SrMg2PtGe (space group No. 107) by PET-MAD-S 1.6 (machine-learned potential) → mean atomic volume 22.5 Å3/atom